Simulation summary

compound  space group  system  theory  ΔE_sub [eV]
Y2NiGe6  Pm  Hf substituting for Y (10-fold site), 1 in 8  r2SCAN  1.2
CsCl-type AlPd  -  bismuth substitutional on palladium, sublattice concentration 1/16  MACE-MPA-0 (machine-learned potential)  4.2
MgO5Ti2  No. 15  scandium substitutional on titanium, sublattice concentration 1/12  HSE06  1.9
In2Pt3  No. 194  tin substitutional on indium (site 1 of 3), sublattice concentration 1/16  PET-MAD-S 1.6 (machine-learned potential)  0.3